DFT results

At the PET-OMAD-S (machine-learned potential) level, MgPtIn [F-43m, no. 216] shows a G_Hill of 21.95 GPa, an E_Hill of 60.75 GPa, an elastic stiffness constant C11 of 116.9 GPa, an elastic stiffness constant C12 of 72.03 GPa, an elastic stiffness constant C44 of 21.63 GPa and a Poisson's ratio from the Hill-averaged bulk and shear moduli of 0.384.
At the PBEsol level, Ba2Cd3AgGe4 [C222, no. 21] shows a G_Hill of 33.55 GPa, an E_Hill of 84.22 GPa, a Poisson's ratio from the Hill-averaged bulk and shear moduli of 0.255, a longitudinal wave speed c_L in a polycrystal of 3.787 km/s, a polycrystalline shear wave velocity of 2.172 km/s and a Debye temperature Θ_D from the average sound velocity of 250.5 K.